DFT results

[r2SCAN] calcium bismuth hafnium oxide (CaBi2HfO6) (R3): electron density of states mass = 2.0 m_e, effective density of conduction states at 300 K = 6.9e+19 per cm³, distance to the next conduction band = 0.63 eV, hole mass = 8.6 m_e, hole density of states mass = 19 m_e, effective density of valence states at 300 K = 2e+21 per cm³
[r²SCAN+U] Ba3 Fe2 O9 Te1 (P6_3mc): electron density of states mass = 4.9 m_e, effective density of conduction states at 300 K = 2.7e+20 per cm³, distance to the next conduction band of its spin = 0.12 eV, hole mass = 6.4 m_e, hole density of states mass = 8.9 m_e, effective density of valence states at 300 K = 6.7e+20 per cm³
[r²SCAN+rVV10] cesium thallium titanium bromide (CsTlTiBr6) (P312): electron density of states mass = 19 m_e, effective density of conduction states at 300 K = 2.1e+21 per cm³, distance to the next conduction band = 0.00 eV, hole mass = 4.1 m_e, hole density of states mass = 4.9 m_e, effective density of valence states at 300 K = 2.7e+20 per cm³
[r²SCAN+U] pyrochlore Tl2Mn2O7: electron density of states mass = 0.14 m_e, effective density of conduction states at 300 K = 1.3e+18 per cm³, distance to the next conduction band of its spin = 2.33 eV, distance to the conduction bottom of the other spin = 1.19 eV, hole mass = 3.6 m_e, hole density of states mass = 4.5 m_e